Calculated properties

HfTiVTa2C5 [Pm] was studied in DFT-r2SCAN, where its density of states within about 0.4 eV of the Fermi level equals 0.311 states/eV per atom.
Within SCAN+rVV10, MgZnLa2In2 [Cmme] is found to have a density of states within about 0.4 eV of the Fermi level of 0.874 states/eV per atom.
Fe5 Ni4 Pt4 [#87] was studied in DFT-r2SCAN, where its density of states within about 0.4 eV of the Fermi level equals 0.771 states/eV per atom, its spin polarisation near the Fermi level equals -63.98 % and its largest spin moment on one atom equals 3.118 μB.
Mo2 Nb1 S8 Ti1 [#187] was studied in GFN1-xTB (tight binding), where its density of states within about 0.4 eV of the Fermi level equals 0.381 states/eV per atom.
Within GAM, Ag1 Cd1 Ti4 [#59] is found to have a density of states within about 0.4 eV of the Fermi level of 0.861 states/eV per atom.
Within DFT (LDA), As5 S1 Y6 [#12] (+3% (001) biaxial strain) is found to have a density of states within about 0.4 eV of the Fermi level of 0.186 states/eV per atom.
PtNiAl2 [Pm-3m] was studied in vdW-DF2, where its density of states within about 0.4 eV of the Fermi level equals 0.400 states/eV per atom.
Ir1 Mo12 Rh3 [#202] was studied in DFT-PBEsol, where its density of states within about 0.4 eV of the Fermi level equals 1.127 states/eV per atom.
Sr3TiFe2O9 [P4/mmm] was studied in DFT-r2SCAN, where its density of states within about 0.4 eV of the Fermi level equals 0.109 states/eV per atom, its spin polarisation near the Fermi level equals 26.25 % and its largest spin moment on one atom equals 3.409 μB.
Within TM, Si1 Ta3 [#82] is found to have a density of states within about 0.4 eV of the Fermi level of 0.645 states/eV per atom.
NbPtS2TeSe [P1] was studied in BEEF-vdW, where its density of states within about 0.4 eV of the Fermi level equals 0.523 states/eV per atom.
Within DFT-r2SCAN, As1 Co3 P2 Sc6 [#5] (under an applied pressure of 10 GPa) is found to have a density of states within about 0.4 eV of the Fermi level of 0.606 states/eV per atom.
Cr1 Sb2 [#34] (uniaxial strain ε = +2% along [100]) was studied in DFT-PBEsol, where its density of states within about 0.4 eV of the Fermi level equals 0.428 states/eV per atom, its largest spin moment on one atom equals 2.508 μB, its energy relative to the unstrained cell equals 3.120 meV/atom and its uniaxial stress, positive in tension equals 2.286 GPa. In the lab, unstrained Cr1 Sb2 (marcasite/loellingite type, Pnnm) shows an ordered moment of 1.94 μB (for Cr, 4 K, neutron diffraction).
C1 Co3 Cu1 Lu1 [#191] (uniaxial strain ε = -0.8% along [0001]) was studied in DFT-r2SCAN, where its density of states within about 0.4 eV of the Fermi level equals 0.824 states/eV per atom, its energy relative to the unstrained cell equals 0.813 meV/atom and its uniaxial stress, positive in tension equals -2.464 GPa.
Bi2 Se3 Sn3 Te3 [#12] (+1% (010) biaxial strain) was studied in DFT-r2SCAN, where its density of states within about 0.4 eV of the Fermi level equals 0.277 states/eV per atom, its energy relative to the unstrained cell equals 2.038 meV/atom and its mean in-plane stress, positive in tension equals 1.048 GPa.
Within mBEEF, Ir5Co7 [P3m1] (remark: not the ground state) is found to have a density of states within about 0.4 eV of the Fermi level of 0.941 states/eV per atom, a spin polarisation near the Fermi level of -19.54 % and a largest spin moment on one atom of 2.043 μB.
Ru6 Ti5 [#71] was studied in v2-sregTM, where its density of states within about 0.4 eV of the Fermi level equals 0.691 states/eV per atom.
Within DFT-PBEsol, Ba2Co3P3 [Immm] (on the lattice of Ba2Pd3P3) is found to have a density of states within about 0.4 eV of the Fermi level of 0.994 states/eV per atom, a spin polarisation near the Fermi level of -15.28 % and a largest spin moment on one atom of 0.980 μB.
Within DFT-r2SCAN, Ag2 Au8 Nb1 V1 [#123] is found to have a density of states within about 0.4 eV of the Fermi level of 0.493 states/eV per atom.
Within HSE06+D3(BJ), Lu1 Se5 [#63] (under an applied pressure of 1.5 GPa) is found to have a density of states within about 0.4 eV of the Fermi level of 0.322 states/eV per atom.
Within DFT-r2SCAN, S2 Sc6 Zn1 [#189] (P-62m ordering, 67% unlike pairs) is found to have a density of states within about 0.4 eV of the Fermi level of 0.931 states/eV per atom and an energy relative to the P-62m order with 0% unlike pairs of -26.47 meV/atom.
Within DFT (LDA), PI5 [P4/nmm] (at 4 GPa) (remark: doubtful) is found to have a density of states within about 0.4 eV of the Fermi level of 0.640 states/eV per atom.
TaCuTe5 [Cmcm] was studied in rev-vdW-DF2 (remark: doubtful), where its density of states within about 0.4 eV of the Fermi level equals 0.416 states/eV per atom.
Within DFT-PBEsol, Ti2MoRh [Pm-3m] is found to have a density of states within about 0.4 eV of the Fermi level of 0.743 states/eV per atom and an energy relative to the Fm-3m order of 0.876 meV/atom.
Within DFT-HSE06, Al7 Nb2 Ni2 Ta1 [#8] (uniaxial strain ε = +1.5% along [010]) is found to have a density of states within about 0.4 eV of the Fermi level of 0.379 states/eV per atom.
Within rMS-RPBEl, Cr3 Sc1 Ti2 [#123] (remark: doubtful) is found to have a density of states within about 0.4 eV of the Fermi level of 0.868 states/eV per atom and a largest spin moment on one atom of 3.030 μB.
Within DFT-HSE06, La8 Pt2 S3 Se2 Te1 [#12] (-1.5% (100) biaxial strain) is found to have a density of states within about 0.4 eV of the Fermi level of 0.468 states/eV per atom, an energy relative to the unstrained cell of 7.136 meV/atom and a mean in-plane stress, positive in tension of -2.876 GPa.
Within DFT-PBEsol, Au6 Mn5 [#71] is found to have a density of states within about 0.4 eV of the Fermi level of 0.560 states/eV per atom, a spin polarisation near the Fermi level of 1.56 % and a largest spin moment on one atom of 3.744 μB.
Within DFT-PBEsol, Fe1 Mg1 Pd6 [#63] is found to have a density of states within about 0.4 eV of the Fermi level of 0.899 states/eV per atom, a spin polarisation near the Fermi level of -21.31 %, a largest spin moment on one atom of 3.225 μB and an energy relative to the I4mm order of 2.453 meV/atom.
Within DFT-r2SCAN, TaNiPt [C2/m] (+3% biaxial strain in the (001) plane, other dimensions held) is found to have a density of states within about 0.4 eV of the Fermi level of 0.432 states/eV per atom, an energy relative to the unstrained cell of 44.18 meV/atom and a mean in-plane stress, positive in tension of 14.73 GPa.
Within DFT-r2SCAN, Ta1 Ti2 W5 [#131] is found to have a density of states within about 0.4 eV of the Fermi level of 1.015 states/eV per atom.
Within rev-vdW-DF2, Mo2 O8 V1 [#164] is found to have a density of states within about 0.4 eV of the Fermi level of 0.283 states/eV per atom, a spin polarisation near the Fermi level of 73.57 % and a largest spin moment on one atom of 0.812 μB.